At the GGA-PBEsol level, RbPCl6 [C2/m] shows a v_t (polycrystal) of 1.130 km s⁻¹ and a Debye temperature from elastic constants of 123.8 K.
According to GGA-PBEsol, MgZn2S2Te [Imm2] has a v_t (polycrystal) of 2.319 km s⁻¹ and a Debye temperature from elastic constants of 271.7 K.
According to GGA-PBEsol, Mg2HgZnTe2Se2 [Pmm2] has a v_t (polycrystal) of 1.721 km s⁻¹ and a Debye temperature from elastic constants of 187.6 K.
According to SevenNet-l3i5 (machine-learned potential), Ca2Sn3As (calcium tin arsenide) [Cm] has a v_t (polycrystal) of 1.421 km s⁻¹ and a Debye temperature from elastic constants of 158.1 K.